{"formula": "fluorinated monoclinic HfO2(001), with 7.6 bridging F per nm², then modified (O replaced by 2 F: 0.9 per nm²)", "case": "recoil ejection of HfF from the surface, kick along the outward normal to the group HfF as a whole, which has 3 Hf-O and 3 Hf-F bonds to the surface and whose Hf lies 1.70 Å below the highest atom, 1.06 nm² cell at 0 K, one trajectory after a recoil of 16.03 eV, the departing fragment being the kicked atoms with any ligands that hung on them, less any that have broken away", "xc": "r2SCAN molecular dynamics", "remark": "may be off, as the trajectory didn't conserve energy well", "height of the departing fragment above its starting position at 140.45 fs [angstrom]": 3.53, "height of the departing fragment above its starting position at 171.56 fs [angstrom]": 4.04, "height of the departing fragment above its starting position at 201.56 fs [angstrom]": 4.52, "height of the departing fragment above its starting position at 231.56 fs [angstrom]": 5.00, "height of the departing fragment above its starting position at 266.17 fs [angstrom]": 5.53, "height of the departing fragment above its starting position at 303.17 fs [angstrom]": 6.03}